{"compound": "Cs2H4AsPO8", "space_group": "Pm", "method": "DFT (r2SCAN)", "remark": "doubtful: the cell and its end members may not have kept one structure", "mixing enthalpy with respect to P21/m CsH2PO4 and P21/m CsH2AsO4 [meV per atom]": 1.870}